Calculated properties

Formula, Case, Theory, Remark, Result
fcc Cu(111)/hcp Ru(0001) junction with 6.8 × 10¹⁴ Cl atoms/cm² at the interface, "listed bottom to top, common cell with 13:12 surface unit cells, peak strain 1.4%, successive crystals' close-packed directions rotated 16°", PBEsol + Landauer transport, the same calculation in r2SCAN missed its lab check on sharp joins of pure metals; an idealized interface, specific resistance 2.48 fΩ m²; mean electron reflection probability (incident from the lower Cu) 72.0 %; mean electron reflection probability (incident from the upper Ru) 81.9 %; Landauer conductance per area 0.3105 ×10¹⁵ S/m²
fcc Cu(111) / one sheet of 2H-TaS2 / fcc Cu(111) junction, "listed from the bottom up, matched at 12:7:12 surface cells, strained by up to 0.4%, each crystal's close-packed rows turned from the last one's by 11° then 11°, the two leads aligned, taking the sheet's zigzag rows", PBEsol + Landauer transport, the same calculation in r2SCAN missed its lab check on sharp joins of pure metals; an idealized interface, specific resistance 6.05 fΩ m²; mean electron reflection probability 87.2 %; Landauer conductance per area 0.1440 ×10¹⁵ S/m²
Σ65 (810)[001] symmetric tilt grain boundary in fcc Cu, -, r2SCAN + Landauer transport, this method missed its lab check; a lower structure may exist; may depend on the cell's size, specific resistance 0.0782 fΩ m²; mean electron reflection probability 8.04 %; Landauer conductance per area 1.029 ×10¹⁵ S/m²
"NbSi2/Cl/NbSi2 stack ((0001)-oriented C40 leads, 6.7 Cl atoms/nm²)", "layers listed bottom to top, close-packed directions aligned", LAK + Landauer transport, the same calculation in r2SCAN missed its lab check on sharp joins of pure metals; an idealized interface, specific resistance 10.7 fΩ m²; mean electron reflection probability 78.5 %; Landauer conductance per area 0.07305 ×10¹⁵ S/m²
(21-32) twinning boundary in Os (hcp), -, LAK + Landauer transport, the same calculation in r2SCAN missed its lab check, specific resistance 1.13 fΩ m²; mean electron reflection probability 58.8 %; Landauer conductance per area 0.5187 ×10¹⁵ S/m²
fcc Cu(111) / L12 Al3Sc(111) junction, "listed bottom to top, common cell with 16:3 surface unit cells, peak strain 0.5%, successive crystals' close-packed directions rotated 30°", LAK + Landauer transport, the same calculation in r2SCAN missed its lab check on sharp joins of pure metals; an idealized interface, specific resistance 1.60 fΩ m²; mean electron reflection probability (incident from the lower Cu) 69.8 %; mean electron reflection probability (incident from the upper Al3Sc) 37.3 %; Landauer conductance per area 0.3357 ×10¹⁵ S/m²
fcc rhodium (111) junction containing 3.6 carbon atoms per square nanometre at the interface, "layers listed bottom to top, parallel close-packed rows, the two electrodes aligned", r2SCAN + Landauer transport, this method missed its lab check on sharp joins of pure metals; an idealized interface; it has moments that may be an artifact, specific resistance 0.124 fΩ m²; mean electron reflection probability 21.2 %; Landauer conductance per area 1.712 ×10¹⁵ S/m²
the MnP-type NiSi(010) / hcp Ti(0001) junction, "listed from the bottom up, matched at 1:4 surface cells, strained by up to 2.7%, each crystal's close-packed rows turned from the last one's by 13°", r2SCAN + Landauer transport, this method missed its lab check on sharp joins of pure metals; an idealized interface; a lower structure may exist, specific resistance 6.04 fΩ m²; mean electron reflection probability (incident from the lower NiSi) 77.8 %; mean electron reflection probability (incident from the upper Ti) 81.0 %; Landauer conductance per area 0.1315 ×10¹⁵ S/m²
Σ15 (5-12)[11-2] symmetric tilt grain boundary in rock-salt TiN, -, PBEsol + Landauer transport, the same calculation in r2SCAN missed its lab check on pure metals' clean boundaries, specific resistance 2.29 fΩ m²; mean electron reflection probability 73.7 %; Landauer conductance per area 0.3215 ×10¹⁵ S/m²
fcc Al(111) / Al-terminated θ-CuAl2(110) junction, "bottom layer first, 3 lower to 1 upper surface cells, strain at most 1%, close-packed rows parallel", PBEsol + Landauer transport, the same calculation in r2SCAN missed its lab check on sharp joins of pure metals; an idealized interface, specific resistance 0.565 fΩ m²; mean electron reflection probability (incident from the lower Al) 53.2 %; mean electron reflection probability (incident from the upper CuAl2) 25.3 %; Landauer conductance per area 0.6956 ×10¹⁵ S/m²
asymmetric 40.5° grain boundary (5 -14 3)/(-5 -13 6) (Σ23) in bcc Nb, -, LAK + Landauer transport, the same calculation in r2SCAN missed its lab check; may depend on the cell's size; a form of nearly equal energy has another resistance, specific resistance 0.818 fΩ m²; mean electron reflection probability (incident from the (5 -14 3) grain) 60.7 %; mean electron reflection probability (incident from the (-5 -13 6) grain) 60.3 %; Landauer conductance per area 0.7395 ×10¹⁵ S/m²
contact between two (111) faces of Al3Sc in the L12 structure with 3.5 fluorine atoms per square nanometer in between, "layers listed bottom to top, parallel close-packed rows, the two electrodes aligned", PBEsol + Landauer transport, the same calculation in r2SCAN missed its lab check on sharp joins of pure metals; an idealized interface, specific resistance 1.89 fΩ m²; mean electron reflection probability 50.6 %; Landauer conductance per area 0.2672 ×10¹⁵ S/m²
asymmetric 45.0° grain boundary (4 -4 1)/(-1 -14 10) (Σ99) in bcc Mo, -, PBEsol + Landauer transport, the same calculation in r2SCAN missed its lab check, specific resistance 0.894 fΩ m²; mean electron reflection probability (incident from the (4 -4 1) grain) 52.0 %; mean electron reflection probability (incident from the (-1 -14 10) grain) 52.4 %; Landauer conductance per area 0.5843 ×10¹⁵ S/m²
asymmetric 39° (2 -1 2)/(3 -7 14) interface in a bicrystal of C11b WSi2, -, LAK + Landauer transport, "the same calculation in r2SCAN missed its lab check on pure metals' clean boundaries; a lower structure may exist; sensitive to the cell, as the crystal has few channels", specific resistance 13.1 fΩ m²; mean electron reflection probability (incident from the (2 -1 2) grain) 64.1 %; mean electron reflection probability (incident from the (3 -7 14) grain) 65.9 %; Landauer conductance per area 0.04961 ×10¹⁵ S/m²
"RuAl(110)/S/RuAl(110) sandwich (CsCl-type RuAl, 7.9 S atoms per nm²)", "layers listed bottom to top, close-packed directions aligned", LAK + Landauer transport, the same calculation in r2SCAN missed its lab check on sharp joins of pure metals; an idealized interface, specific resistance 3.11 fΩ m²; mean electron reflection probability 80.8 %; Landauer conductance per area 0.2597 ×10¹⁵ S/m²
the Σ11 (441)/(-2-25)[1-10] asymmetric tilt grain boundary in CsCl-type IrAl, -, PBEsol + spin-orbit coupling + Landauer transport, the same calculation in r2SCAN missed its lab check on pure metals' clean boundaries; may not be converged, specific resistance 11.3 fΩ m²; mean electron reflection probability (incident from the (441) grain) 77.4 %; mean electron reflection probability (incident from the (-2-25) grain) 77.8 %; Landauer conductance per area 0.06888 ×10¹⁵ S/m²
the C11b WSi2(110) / 7 atomic planes of Ta-terminated rock-salt TaN(111) / C11b WSi2(110) junction, "listed from the bottom up, matched at 3:7:3 surface cells, strained by up to 3.4%, each crystal's close-packed rows turned from the last one's by 19° then 19°", PBEsol + Landauer transport, "the same calculation in r2SCAN missed its lab check on sharp joins of pure metals; an idealized interface; sensitive to the cell, as the crystal has few channels; a lower structure may exist", specific resistance 15.4 fΩ m²; mean electron reflection probability 68.6 %; Landauer conductance per area 0.04452 ×10¹⁵ S/m²
the C40 NbSi2(0001) / 7 atomic planes of Ta-terminated rock-salt TaN(111) / C40 NbSi2(0001) junction, "listed from the bottom up, matched at 3:7:3 surface cells, strained by up to 0.6%, each crystal's close-packed rows turned from the last one's by 17° then 17°", r2SCAN + Landauer transport, this method missed its lab check on sharp joins of pure metals; an idealized interface; it has moments that may be an artifact, specific resistance 4.57 fΩ m²; mean electron reflection probability 61.5 %; Landauer conductance per area 0.1346 ×10¹⁵ S/m²
Σ67 (337)[1-10] symmetric tilt grain boundary in fcc Al, -, LAK + Landauer transport, the same calculation in r2SCAN missed its lab check; a lower structure may exist, specific resistance 0.338 fΩ m²; mean electron reflection probability 32.1 %; Landauer conductance per area 0.9498 ×10¹⁵ S/m²
[1-10] asymmetric tilt boundary Σ3(774)/(558) in BCC W, -, PBEsol + Landauer transport, the same calculation in r2SCAN missed its lab check, specific resistance 1.41 fΩ m²; mean electron reflection probability (incident from the (774) grain) 56.3 %; mean electron reflection probability (incident from the (558) grain) 56.5 %; Landauer conductance per area 0.4008 ×10¹⁵ S/m²
the W2N (fcc metal with ordered N in half of its octahedral holes)(001) / bcc Mo(110) junction, "listed from the bottom up, matched at 3:8 surface cells, strained by up to 2%, each crystal's close-packed rows turned from the last one's by 8°", PBEsol + spin-orbit coupling + Landauer transport, the same calculation in r2SCAN missed its lab check on sharp joins of pure metals; an idealized interface; may not be converged; a lower structure may exist, specific resistance 3.16 fΩ m²; mean electron reflection probability (incident from the lower W2N) 66.9 %; mean electron reflection probability (incident from the upper Mo) 80.5 %; Landauer conductance per area 0.2332 ×10¹⁵ S/m²
asymmetric 51.7° grain boundary (6 -8 5)/(2 0 -1) (Σ25) in CsCl-type NiAl, -, r2SCAN + Landauer transport, this method missed its lab check on pure metals' clean boundaries; may depend on the cell's size; a form of nearly equal energy has another resistance; may not be converged, specific resistance 0.669 fΩ m²; mean electron reflection probability (incident from the (6 -8 5) grain) 42.5 %; mean electron reflection probability (incident from the (2 0 -1) grain) 39.5 %; Landauer conductance per area 0.6123 ×10¹⁵ S/m²
Σ73 (830)[001] symmetric tilt grain boundary in fcc Ir, -, PBEsol + spin-orbit coupling + Landauer transport, the same calculation in r2SCAN missed its lab check, specific resistance 0.770 fΩ m²; mean electron reflection probability 60.0 %; Landauer conductance per area 0.7791 ×10¹⁵ S/m²
C54 TiSi2(001) / 7 atomic planes of N-terminated rock-salt TaN(111) / C54 TiSi2(001) junction, "in bottom-up order, commensurate supercell of 3:7:3 surface cells, at most 0.4% strain, close-packed directions of adjacent crystals misoriented by 18° then 18°, a shortest and c longest", r2SCAN + Landauer transport, this method missed its lab check on sharp joins of pure metals; an idealized interface, specific resistance 3.72 fΩ m²; mean electron reflection probability 66.8 %; Landauer conductance per area 0.1794 ×10¹⁵ S/m²